We ran HSE06-D3(BJ)//r2SCAN+rVV10 on the reaction H2(g) + Cl* → H* + HCl(g) (exchange with a surface group; the two bonds swap partners) at a surface Si atom on biaxially strained Cl-covered Si(001)-(2×1), ε = −1.5% (2.29 nm² cell) (remark: not checked against measurements) and found that its adsorption energy prior to reaction, negative for binding is -0.05 eV, its reaction energy after desorption of the gaseous product, relative to the separated reactants is 0.73 eV, its reaction energy to the adsorbed product state, referenced to the separated reactants, before desorption is 0.56 eV and its desorption energy of the gas-phase product is 0.17 eV.
When the etch step (*CH2)(*O)2SiF + HCl(g) → (*O)2SiClF + *CH3 (HCl breaking the Si-C back bond; CH2 in place of one of the site's O neighbours) on α-cristobalite SiO₂(101) with 4.9 Q3 silanols per nm² (1.63 nm² cell) is calculated with ωB97M-V//r2SCAN+rVV10 (remark: not checked against measurements), the pre-reaction adsorption energy, negative for a bound state is -0.43 eV and the reaction energy from the separated reactants to the product is 0.22 eV.